Calculated properties

According to binary-encounter-Bethe (BEB) theory on Hartree-Fock orbitals with an ωB97M-V threshold, gaseous Cr(CO)5(NCMe) (name: (acetonitrile)pentacarbonylchromium) (remark: not checked against measurements; its ionization threshold is unsure) has a total electron-impact ionization cross section at 50 eV of 19.8 Å², a total electron-impact ionization cross section at 70 eV of 22.2 Å², a total electron-impact ionization cross section at 100 eV of 22.8 Å², a total electron-impact ionization cross section at 200 eV of 19.7 Å², a total electron-impact ionization cross section at 500 eV of 12.3 Å² and a total electron-impact ionization cross section at 1000 eV of 7.69 Å².
According to binary-encounter-Bethe (BEB) theory on G0W0 levels//ωB97X-D3(BJ), gaseous PdCp(allyl) (name: (allyl)(cyclopentadienyl)palladium) (remark: not checked against measurements) has a total electron-impact ionization cross section at 50 eV of 26.7 Å², a total electron-impact ionization cross section at 70 eV of 27.9 Å², a total electron-impact ionization cross section at 100 eV of 27.0 Å², a total electron-impact ionization cross section at 200 eV of 21.5 Å², a total electron-impact ionization cross section at 500 eV of 12.7 Å² and a total electron-impact ionization cross section at 1000 eV of 7.68 Å².
At the binary-encounter-Bethe (BEB) theory on Hartree-Fock orbitals with an ωB97M-V threshold level, gaseous MgCl(NEtMe) (name: chloro(ethylmethylamido)magnesium) (remark: not checked against measurements) shows a total electron-impact ionization cross section at 50 eV of 15.5 Å², a total electron-impact ionization cross section at 70 eV of 16.2 Å², a total electron-impact ionization cross section at 100 eV of 15.6 Å², a total electron-impact ionization cross section at 200 eV of 12.1 Å², a total electron-impact ionization cross section at 500 eV of 7.01 Å² and a total electron-impact ionization cross section at 1000 eV of 4.22 Å².